Computed values

1. gadolinium scandium oxide (Gd<sub>13</sub>Sc<sub>3</sub>O<sub>24</sub>) (R-3): r2SCAN density 7.10 g/cm³, energy above competing phases 35 meV/atom, cohesive energy 7.03 eV/atom
2. WTeO<sub>5</sub> (P2<sub>1</sub>): HSE06 theoretical least direct gap 2.76 eV, theoretical band gap with spin-orbit coupling 2.69 eV
3. NaSr4SiS4 (Pban): r2SCAN density 3.27 g/cm³, cohesive energy 4.43 eV/atom
4. magnesium titanium nitride (MgTiN<sub>2</sub>) (Pnma), neutral vacancy on the N sublattice, N-rich conditions: r2SCAN formation energy 3.13 eV
5. Na<sub>8</sub>SrZnW<sub>2</sub>N<sub>8</sub> (P1), (2-10)-oriented surface: r2SCAN (remark: may be polar) surface energy 0.51 J/m2
6. thorium zinc silicide (ThZnSi<sub>2</sub>) (P-3m1), (0001)-oriented surface: r2SCAN surface energy 0.68 J/m2
7. ReAg<sub>6</sub>Al<sub>2</sub> intermetallic (I4/mmm), (109)-oriented surface: PBEsol work function 4.52 eV
8. bismuth ruthenium sulfide (BiRuS) (Pc): r2SCAN bulk modulus 125 GPa